| Formula | Space group | Case | Functional | Remark | Total spin moment m_s of the cell [μB] | Maximum site-projected spin moment [μB] |
|---|---|---|---|---|---|---|
| FeTeS | Pmn21 | Bi substituting for Te, 12.5% Bi | DFT-PBE | doubtful: the moment doesn't fit the electron count, so bands are partly filled on this k-mesh | 0.570 | 0.094 |